crystal & space group & functional & remark & lowest optical phonon frequency at Γ (imaginary shown as negative) [cm⁻¹] \\
\hline
NbTaSiGe & Pmmm & PET-MAD-S 1.6 (machine-learned potential) & - & -90.02 \\
VGe2Sb & R3m & PET-OMAD-S (machine-learned potential) & - & 88.16 \\
PtPdSi2 & Pm & PET-OMat-S (machine-learned potential) & - & 37.84 \\
hexagonal WSi & P-6m2 & PBE & - & 324.1 \\
HfSc3N4 & Pm-3m & PBE & - & 191.8 \\
hexagonal Sc5CoSb3 & P63/mcm & MACE-MPA-0 (machine-learned potential) & - & 28.20 \\
trigonal HfZr2TaN4 & P3m1 & PET-OMAD-S (machine-learned potential) & - & 50.99 \\
cubic SnPb3Te4 & Pm-3m & GFN1-xTB (tight binding) & - & 24.22 \\
orthorhombic MgMoO3 & Cmcm & MACE-MPA-0 (machine-learned potential) & doubtful: it relaxed to a cell whose proportions differ from the given one's by over 8% & -191.0 \\
trigonal TaWSSe3 & P3m1 & PBE+D3(BJ) & - & 22.98 \\
tetragonal Sc2BiO4I & P4/mmm & MACE-MPA-0 (machine-learned potential) & - & -25.76 \\
monoclinic HfSiN2O & Cc & MACE-MPA-0 (machine-learned potential) & - & 112.2 \\
Au2ZnHfS4 & I-42m & PET-MAD-S 1.6 (machine-learned potential) & - & -51.14 \\
rhombohedral ordered Mg0.5Zn0.5WO3 & R3 & PBEsol & - & -224.7 \\
monoclinic ZrPtS2Se2 & Pm & GFN1-xTB (tight binding) & doubtful: it relaxed to a cell whose proportions differ from the given one's by over 8% & 34.76 \\
monoclinic TaAsO & P21/c & MACE-MPA-0 (machine-learned potential) & - & 13.60 \\